Simulation summary

Cu2HgSnSe2S2 (space group C2, no. 5), interstitial S (S_i) by the study of a defect (r2SCAN, against HSE06's band edges) => defect formation energy E_f (E_F at midgap, most favorable chemical potentials) 1.98 eV, interstitial E_f at E_F = E_g/2 (elemental chemical potential) 1.43 eV